First-principles data

rutile SnO2 (P42/mnm), vacancy of Sn, charge -1, spin 1/2, about C1 symmetry, nucleus: Sn with 6 O at 2.04 to 2.09 Å, 4.13 Å from the atom with the most spin; HSE06 (remark: the state is in doubt; the isotropic part lacks core polarization); principal ¹¹⁹Sn hyperfine value (smallest in size): 16.5 MHz; principal ¹¹⁹Sn hyperfine value (middle in size): 21.0 MHz; principal ¹¹⁹Sn hyperfine value (largest in size): 21.6 MHz